First-principles data

## RbCrVCl6 (rubidium chromium vanadium chloride) (P312, no. 149), (11-20)-oriented surface, 12.4 Å thick film
r2SCAN results
magnetic moment per atom: 0.67 μB per atom

## B19 WIr (Pmma), (110) surface, 5.9 Å film
vdW-DF-C09 results
work function: 4.26 eV

## WSTe (R3m, no. 160), atomically thin sheet, 4 monolayers
MGGAC results
remark: doubtful
valence band maximum below the vacuum level: 3.90 eV

## dicobalt germanide (Pnma, no. 62), (100)-oriented surface, 9.9 Å thick film
r2SCAN+rVV10 results
magnetic moment per atom: 0.96 μB per atom

## TaNb2WS8 (tantalum niobium tungsten sulfide) (Pmm2, no. 25)
PBEsol results
D(E) averaged from about 0.4 eV below to about 0.4 eV above E_F: 0.543 states/eV per atom

## Y2SSe2 (Immm), (010) surface, 5.6 Å film
mBEEF results
valence band maximum below the vacuum level: 6.12 eV

## GaAl7P8 (gallium aluminum phosphide) (P3m1, no. 156), Al_P^0 defect (site 3 of 8), 48 atoms per supercell, pure elements as reference
WC results
remark: doubtful: it includes the strain energy of another functional's geometry
formation energy E_f: 4.27 eV

## intermetallic Ti5Al (Cmmm, no. 65)
r2SCAN results
D(E) averaged from about 0.4 eV below to about 0.4 eV above E_F: 1.179 states/eV per atom

## In3Al2NP4 (Cm, no. 8)
r2SCAN results
lattice parameter a: 6.722 Å
b-axis lattice constant: 19.57 Å
c: 3.930 Å

## Mn3SnN (Cmcm)
HSE06 results
remark: doubtful: it relaxed to a cell whose proportions differ from the given one's by over 8%
computed E_g: 0.00 eV

## In3Ga5P2As6 (Cm), Se substituting for As (site 2 of 6), 1 in 18
HSE06 results
remark: doubtful
substitution energy: 0.57 eV

## Fe6Co5Pd (P-3m1), Ir substituting for Co (site 3 of 3), 1 in 15
PBEsol results
lattice parameter a: 4.021 Å
c: 9.918 Å
mean distance between the dopant and its 8 nearest neighbours: 2.511 Å
volume change per atom: 1.113 %

## LiScI4 (lithium scandium iodide) (C2/m, no. 12), S_I defect (next to 1 Li and 2 Sc), 1 out of 24
PET-OMat-S+D3(BJ) (machine-learned potential) results
substitution energy: 0.76 eV

## TaMn2Si (tantalum manganese silicide) (Fm-3m, no. 225), (110)-oriented surface, 6.2 Å thick film
HSE06 results
D(E) averaged from about 0.2 eV below to about 0.2 eV above E_F: 0.257 states/eV per atom
spin polarisation in the vicinity of the Fermi level: -73.46 %
largest atomic spin magnetic moment: 3.374 μ_B

## K2LiAs (potassium lithium arsenide) (Cmcm, no. 63), V_K^0 defect, 32-site supercell
DD-r2SCANH results
remark: doubtful
total magnetic moment per cell: 1 μ_B

## Cu2LaSbO2SSe (Imm2, no. 44)
vdW-DF-cx results
m_h* (harmonic average over directions): 1.044 m0

## Pt5Cu4 (P1), neutral Cu vacancy (site 2 of 4), 36-atom cell, Pt-rich
PET-OMat-S (machine-learned potential) results
formation energy E_f: 1.00 eV

## antifluorite lithium sulfide, (110)-oriented surface, 16.0 Å thick film
HSE06@PBE results
computed E_g: 4.44 eV

## intermetallic Sr2Pt2In (C2/c, no. 15), (100)-oriented surface, 9.9 Å thick film
HSE06 results
work function: 2.79 eV

## intermetallic MgVRu2 (P4/mmm, no. 123), (110)-oriented surface, 6.3 Å thick film
PBEsol results
remark: doubtful
D(E) averaged from about 0.2 eV below to about 0.2 eV above E_F: 1.022 states/eV per atom

## GeSi2N4 (Pm, no. 6)
r2SCAN results
average distance between Ge and its 4 nearest neighbours: 1.822 Å

## A15 Nb3Te, Li_Nb defect, 16.7% Li-doped
MVS results
D(E) averaged from about 0.4 eV below to about 0.4 eV above E_F: 0.606 states/eV per atom

## Ta2W9Mo, (10-10) film, about 8 Å thick ({211} on the underlying cubic axes), with Co for the outermost W
PBEsol results
average nearest-neighbor distance ⟨d_NN⟩: 2.477 Å
thickness between the outermost atoms: 6.129 Å
substituent–host NN distance in the slab: 2.337 Å

## HfZr3S6 (hafnium zirconium sulfide) (C2/m, no. 12), C_S defect (site 2 of 2), 1 out of 18
r2SCAN results
remark: doubtful: the cells may differ in a second way, such as a distortion that only some of them made, so their differences needn't come from the stated change
D(E) averaged from about 0.4 eV below to about 0.4 eV above E_F: 0.354 states/eV per atom

## intermetallic NbRhPtZn (I-4m2, no. 119), H_i^0 defect, 32 atoms per supercell, pure elements as reference
WC results
remark: doubtful: it includes the strain energy of another functional's geometry
formation energy E_f: 0.27 eV

## Ge3Se2Te (P21/m), (010) surface, 8.1 Å film
LDA results
conduction band minimum below the vacuum level: 4.30 eV

## wadsleyite (magnesium orthosilicate)
HSE06 results
computed largest energy gap near the Fermi level: 6.646 eV
computed energy separation between the highest filled and lowest empty states: 6.646 eV
measured: Mg2SiO4 (forsterite, Pnma): band gap 8.4 eV (single crystal)

## cesium calcium bromide (Cmcm, no. 63), (100)-oriented surface, 8.6 Å thick film
HSE06 results
surface energy σ: 0.26 J m⁻²

## intermetallic TaRuRhGa (I-4m2, no. 119), Ge_Ga defect, 1 out of 8
optB88-vdW results
D(E) averaged from about 0.4 eV below to about 0.4 eV above E_F: 0.334 states/eV per atom

## intermetallic WMoRu5Ir (Amm2, no. 38)
HISS results
computed E_g: 0.00 eV

## intermetallic HfTi3MoIr3 (C2/c, no. 15)
PBEsol results
mean atomic volume: 15.3 A^3/atom

## Nb2Mo2O11 (R-3m), W substituting for Mo, 1 in 4
PET-OMAD-S+D3(BJ) (machine-learned potential) results
substitution energy: -0.43 eV